Computed values

Crystal & Symmetry & System & Method & Remark & Result \\
\hline
orthorhombic SrH$_2$F$_4$ & Fddd & - & EV93 & - & mean electronic relative permittivity 1.936; long-wavelength refractive index (mean over directions) 1.391 \\
4H-GeC & - & [0001] axis strained uniaxially by -4.5% & LDA & - & mean electronic relative permittivity 7.841; long-wavelength refractive index (mean over directions) 2.800; birefringence (extraordinary less ordinary index) -0.073 \\
NaO2I & C2/c & - & GGA-PBEsol & doubtful & mean electronic relative permittivity 5.401; long-wavelength refractive index (mean over directions) 2.324 \\
tetragonal In$_2$Pb$_3$O$_6$ & I4/mmm & - & GGA-PBEsol & doubtful & mean electronic relative permittivity 7.587; long-wavelength refractive index (mean over directions) 2.755 \\
YSiO & R-3m & - & GGA-PBEsol & doubtful & mean electronic relative permittivity 10.69; long-wavelength refractive index (mean over directions) 3.269 \\
Au2ZnSiS4 & I-4 & - & GGA-PBEsol & doubtful & mean electronic relative permittivity 9.655; long-wavelength refractive index (mean over directions) 3.107 \\
monoclinic MgSr$_2$Br$_6$ & C2/m & - & SOGGA & - & mean electronic relative permittivity 3.717; long-wavelength refractive index (mean over directions) 1.928 \\
Ga4AlBP6 & P3m1 & - & GGA-PBEsol & doubtful & mean electronic relative permittivity 10.36; long-wavelength refractive index (mean over directions) 3.218 \\
hexagonal RbAs$_4$N$_3$O$_6$ & P6/mmm & - & SOGGA & - & mean electronic relative permittivity 3.573; onset of strong absorption (10 per μm) 3.834 eV; reflectance at 589 nm 13.01 %; refractive index at 589 nm 2.129; extinction coefficient at 589 nm 0.000; refractive index at 193 nm 2.025 \\
orthorhombic C$_8$O$_4$Te$_2$ & Pnnm & - & r²SCAN+D4 & doubtful & mean electronic relative permittivity 4.102; long-wavelength refractive index (mean over directions) 2.025 \\
Al2BAs3 & Imm2 & +0.75% shear strain between [001] and [100] & GGA-PBEsol & doubtful & mean electronic relative permittivity 10.84; long-wavelength refractive index (mean over directions) 3.292 \\
tetragonal AlHg$_2$LiSe$_4$ & I$\bar{4}$ & - & GGA-PBEsol & doubtful & mean electronic relative permittivity 7.962; long-wavelength refractive index (mean over directions) 2.822 \\
monoclinic InCdLiSe$_3$ & Cm & - & GGA-PBEsol & doubtful & mean electronic relative permittivity 6.665; long-wavelength refractive index (mean over directions) 2.582 \\
rhombohedral InZnPTe & R3m & - & N12 & doubtful & mean electronic relative permittivity 9.966; long-wavelength refractive index (mean over directions) 3.157 \\
Sn3Si2GeN8 & Cm & at 5 GPa & GGA-PBEsol & doubtful & mean electronic relative permittivity 6.857; long-wavelength refractive index (mean over directions) 2.619 \\
tetragonal Cs$_2$TeO$_2$F$_4$ & I4/mmm & - & HLE16 & - & mean electronic relative permittivity 1.967; long-wavelength refractive index (mean over directions) 1.403; birefringence (extraordinary less ordinary index) 0.038 \\